Simulation summary

With r2SCAN, we obtain for a near-interface P_Si defect on a Si DB site (three N neighbors) in the SiO2/Si3N4 stack (6.8 Å into the amorphous Si3N4 from interface 1) (remark: one site in one model; shallow levels aren't counted) a thermodynamically stable charge state with EF at the valence band maximum of amorphous Si3N4 of 2 e and a stable defect charge for the Fermi level at the bottom of the conduction band of amorphous Si3N4 of -2 e.